According to hybrid DFT (HSE06), KPuVBr$_{6}$ in P$\bar{3}$1c, trigonal has a largest unsigned sphere-projected magnetic moment among plutonium sites of 4.81 μB and a largest unsigned sphere-projected magnetic moment among vanadium sites of 2.60 μB. According to hybrid DFT (HSE06), FeIn$_{3}$Ti$_{2}$O$_{10}$ in P2$_{1}$, monoclinic has a largest unsigned sphere-projected magnetic moment among iron sites of 3.96 μB. According to hybrid DFT (HSE06), Zn2V3O8 in P63mc has a largest unsigned sphere-projected magnetic moment among vanadium sites of 0.80 μB. At the hybrid DFT (HSE06) level, Cs$_{2}$MnSnCl$_{6}$ in Fm$\bar{3}$m, cubic shows a largest unsigned sphere-projected magnetic moment among manganese sites of 4.46 μB. According to hybrid DFT (HSE06), K$_{2}$MnI$_{5}$ in I4mm, tetragonal has a largest unsigned sphere-projected magnetic moment among manganese sites of 4.28 μB. According to hybrid DFT (HSE06), AlVO$_{3}$ in P$\bar{1}$, triclinic has a largest unsigned sphere-projected magnetic moment among vanadium sites of 1.50 μB. According to hybrid DFT (HSE06), CaNi$_{3}$(CO$_{3}$)$_{4}$ in R32, rhombohedral has a largest unsigned sphere-projected magnetic moment among nickel sites of 1.74 μB. At the hybrid DFT (HSE06) level, Pb$_{8}$MnSi$_{6}$O$_{21}$ in R$\bar{3}$c, rhombohedral shows a largest unsigned sphere-projected magnetic moment among manganese sites of 4.32 μB. At the hybrid DFT (HSE06) level, K$_{3}$Zn$_{2}$NiF$_{9}$ in P$\bar{3}$m1, trigonal shows a largest unsigned sphere-projected magnetic moment among nickel sites of 1.76 μB. At the hybrid DFT (HSE06) level, PbCrF$_{5}$ in C2/c, monoclinic shows a largest unsigned sphere-projected magnetic moment among chromium sites of 2.40 μB. According to hybrid DFT (HSE06), CaLaTi$_{2}$O$_{6}$ in P2, monoclinic has a largest unsigned sphere-projected magnetic moment among titanium sites of 0.62 μB. At the hybrid DFT (HSE06) level, KCe2Br6 in C2/m shows a largest unsigned sphere-projected magnetic moment among cerium sites of 1.29 μB.